DFT results

1. HfPd2 (Immm), on the lattice of TaPd2: HSE06 hybrid DFT theoretical electronic band gap 0.00 eV